DFT results

[r2SCAN on HSE06 geometries] rutile GeO2 (No. 136), Ga substitutional on Ge (Ga_{Ge}), charge 0, spin 1/2, about Cs symmetry, nucleus: Ge with 6 O at 1.83 to 2.00 Å, 2.0 Å from the atom with the most spin: N↑ − N↓ in the atom's Voronoi cell = -0.007 electrons
[r2SCAN on HSE06 geometries] diamond cubic Si (No. 227), defect pair of Cr in an interstitial position and substitutional Zn (Cr_{i}–Zn_{Si}), charge +1, spin 3/2, about C3v symmetry, nucleus: Si with 4 Si at 2.34 to 2.40 Å and 1 Cr at 2.57 Å, 2.57 Å from the atom with the most spin, mean of 3 alike (remark: may be spin-contaminated): N↑ − N↓ in the atom's Voronoi cell = 0.054 electrons